Compound, Case, Functional, Remark, Result
low-density a-InGaZnO4 model with ρ = 4.75 g·cm⁻³, "O atom (bonded to 1 In, 1 Ga and 2 Zn; 3.89 Å from the defect) at interstitial H (charge -1; as H on metal; nearest metals Ga at 1.6 Å, Ga at 3.3 Å, Zn at 3.5 Å, Zn at 3.5 Å and Ga at 3.6 Å)", LAK on r²SCAN geometries, such values missed their lab check; a learned potential made the glass; usually not the lowest form at this charge; includes a lasting rearrangement of the glass, quadrupole coupling C_Q of ¹⁷O -2.23 MHz
amorphous oxide of In and Zn in the atomic ratio 5:1, "O atom (bonded to 3 In; 2.73 Å from the defect) at an O vacancy holding one H (charge +1; as H on metal; the missing O was bonded to 3 In; nearest metals In at 2.1 Å, In at 2.3 Å, In at 2.5 Å, In at 3.1 Å and In at 3.2 Å)", LAK on r²SCAN geometries, such values missed their lab check; a learned potential made the glass, quadrupole coupling C_Q of ¹⁷O 3.63 MHz
amorphous phase of In-Ga-Zn-O with 5:1:6 cation stoichiometry, "O atom (bonded to 2 In and 1 Zn; 2.80 Å from the defect) at an O vacancy holding one H (charge +1; as H on metal; the missing O was bonded to 1 In, 1 Ga and 1 Zn; nearest metals Ga at 1.8 Å, In at 2.0 Å, Zn at 2.8 Å, In at 3.4 Å and Zn at 3.7 Å)", HSE06 on r²SCAN geometries, such values missed their lab check; a learned potential made the glass, quadrupole coupling C_Q of ¹⁷O 4.61 MHz
amorphous phase of In-Ga-Zn-O with 3:1:2 cation stoichiometry, "O atom (bonded to 2 In and 2 Zn at 1.98 to 2.21 Å) (the lower in coupling of 2 such), defect-free, quenched sample 2", LAK on r²SCAN geometries, such values missed their lab check; a learned potential made the glass, quadrupole coupling C_Q of ¹⁷O -1.58 MHz
amorphous oxide of In and Ga in the atomic ratio 3:1, "O atom (bonded to 4 In at 2.22 to 2.31 Å), defect-free, quenched sample 1", HSE06 on r²SCAN geometries, such values missed their lab check; a learned potential made the glass, quadrupole coupling C_Q of ¹⁷O 1.47 MHz
amorphous oxide of In and Zn in the atomic ratio 1:1, "O atom (bonded to 4 In; 2.86 Å from the defect) at interstitial H (charge -1; as H on metal; nearest metals In at 1.8 Å, Zn at 2.3 Å, Zn at 2.7 Å, Zn at 2.9 Å and Zn at 3.0 Å)", HSE06 on r²SCAN geometries, such values missed their lab check; a learned potential made the glass; usually not the lowest form at this charge; includes a lasting rearrangement of the glass, quadrupole coupling C_Q of ¹⁷O 1.40 MHz
amorphous In-Ga-Zn oxide (In:Ga:Zn = 1:3:6), "O atom (bonded to 1 Ga and 2 Zn; 3.15 Å from the defect) at an O vacancy (charge +2; the missing O was bonded to 2 Ga and 2 Zn; nearest metals Zn at 2.4 Å, Ga at 2.4 Å, Zn at 2.5 Å, Ga at 3.0 Å and Zn at 3.1 Å)", LAK on r²SCAN geometries, such values missed their lab check; a learned potential made the glass, quadrupole coupling C_Q of ¹⁷O 5.64 MHz
amorphous phase of In-Ga-Zn-O with 5:1:3 cation stoichiometry, "O atom (bonded to 1 In, 1 Ga and 1 Zn at 1.82 to 2.16 Å), defect-free, quenched sample 1", HSE06 on r²SCAN geometries, such values missed their lab check; a learned potential made the glass, quadrupole coupling C_Q of ¹⁷O 5.71 MHz
amorphous phase of In-Ga-Zn-O with 1:3:2 cation stoichiometry, "O atom (bonded to 2 In, 1 Ga and 1 Zn at 1.94 to 2.25 Å), defect-free, quenched sample 1", HSE06 on r²SCAN geometries, such values missed their lab check; a learned potential made the glass, quadrupole coupling C_Q of ¹⁷O 2.52 MHz
amorphous phase of In-Ga-Zn-O with 2:1:1 cation stoichiometry, "O atom (bonded to 2 In and 2 Ga; 2.60 Å from the defect) at an O vacancy (charge 0; the missing O was bonded to 2 Ga and 1 Zn; nearest metals Zn at 1.5 Å, Ga at 1.6 Å, Ga at 2.3 Å, Ga at 2.5 Å and Ga at 3.4 Å)", LAK on r²SCAN geometries, such values missed their lab check; a learned potential made the glass, quadrupole coupling C_Q of ¹⁷O -2.01 MHz
amorphous Ga-Zn oxide (Ga:Zn = 1:5), "O atom (bonded to 4 Zn; 3.63 Å from the defect) at interstitial H (charge +1; as a hydroxyl; nearest metals Zn at 2.6 Å, Zn at 2.7 Å, Zn at 2.8 Å, Zn at 3.0 Å and Zn at 3.0 Å)", HSE06 on r²SCAN geometries, such values missed their lab check; a learned potential made the glass; includes a lasting rearrangement of the glass, quadrupole coupling C_Q of ¹⁷O -2.35 MHz
amorphous phase of In-Ga-Zn-O with 10:1:1 cation stoichiometry, "O atom (bonded to 3 In at 2.09 to 2.21 Å), defect-free, quenched sample 1", r²SCAN, such values missed their lab check; a learned potential made the glass, quadrupole coupling C_Q of ¹⁷O 4.21 MHz; field-gradient asymmetry η 0.47